Calculated properties

Pb$_3$Sn$_2$Se$_2$Te$_3$ [C2/m] / MVS / hole effective mass (harmonic mean over directions) 0.093 m₀
Al$_5$GaPAs$_2$Sb$_3$ [Cm] / PBEsol / hole effective mass (harmonic mean over directions) 0.187 m₀ / mixing enthalpy with respect to Cm Ga$_6$PAs$_2$Sb$_3$ and Cm Al$_6$PAs$_2$Sb$_3$ 9.414 meV/atom
CsMnInCl$_6$ [P312] / PBEsol (remark: doubtful) / hole effective mass (harmonic mean over directions) 4.591 m₀
ordered ZnZr$_{0.5}$Ti$_{0.5}$SnO$_5$ [Cm] / HSE06 / hole effective mass (harmonic mean over directions) 2.245 m₀ / mixing enthalpy with respect to Cm Zn$_2$ZrTi$_3$O$_{10}$ and Cm Zn$_2$ZrSn$_3$O$_{10}$ 17.34 meV/atom
Ag2HgGeTe2S2 [C2] / r2SCAN (remark: doubtful) / hole effective mass (harmonic mean over directions) 0.195 m₀
BaZnSeS [P2/m] / MGGAC / hole effective mass (harmonic mean over directions) 0.841 m₀
LiScPdSn [F-43m] / r2SCAN+D3(BJ) / hole effective mass (harmonic mean over directions) 0.326 m₀
ordered Cd$_{0.6}$Zn$_{0.4}$Te [I-4m2] / r2SCAN / hole effective mass (harmonic mean over directions) 0.220 m₀
In3AlGa2As3Sb3 [P31m] / LAK (remark: doubtful: the gap is so narrow that the bands may be inverted) / hole effective mass (harmonic mean over directions) 0.072 m₀
V₃K₂RbCl₁₈ [Imm2] / r2SCAN (remark: doubtful) / hole effective mass (harmonic mean over directions) 1.584 m₀
ordered CsAg$_2$Br$_{0.5}$Cl$_{2.5}$ [Amm2] / PBEsol (remark: doubtful) / hole effective mass (harmonic mean over directions) 1.581 m₀
Sn$_2$Pb$_3$STe$_4$ [Imm2] / PBEsol (remark: doubtful: the gap is so narrow that the bands may be inverted) / hole effective mass (harmonic mean over directions) 0.110 m₀